Simulation summary

Task: estimate the HSE06 result for Te on S's site beside a vacancy of S across the layer in free-standing monolayer 2H-MoS2 (remark: such sites, shapes and spins missed their lab check).
Answer: dNN(Te–Mo), q = -1 2.67 Å and Bader charge of the Te atom in charge state -1 -0.21 e